First-principles data

PBEsol gives ordered Cd2Si0.5Ge0.5O4 in F-43m (remark: doubtful) a mean electronic relative permittivity of 4.783 and a long-wavelength refractive index (mean over directions) of 2.187.

AK13 gives Zn2PbBeS4 in I-42m a mean electronic relative permittivity of 5.481, a long-wavelength refractive index (mean over directions) of 2.341 and a birefringence (extraordinary less ordinary index) of -0.201.